Calculated properties

- Sr2Pt4AgSn3 intermetallic (P-4m2, no. 115): r2SCAN imaginary part of the interband dielectric function at 3 eV 8.0, imaginary part of the interband dielectric function at 5 eV 5.3
- MgZrAgSn (Pmmm): r2SCAN electron occupation of the 4d subshell per zirconium atom 3.5, occupied Zr 4d band center relative to the Fermi level -1.94 eV, electron occupation of the 4d subshell per silver atom 9.8, occupied Ag 4d band center relative to the Fermi level -5.21 eV, electron occupation of the 5s subshell per tin atom 1.5, occupied Sn 5s band center relative to the Fermi level -8.03 eV
- C9H14ClNO4S2 (P-1): HSE06 calculated band gap Eg 4.77 eV
- thallium mercury gold sulfide TlHgAuS2 (P2/c, no. 13): r²SCAN+rVV10 ΔEf -0.22 eV atom⁻¹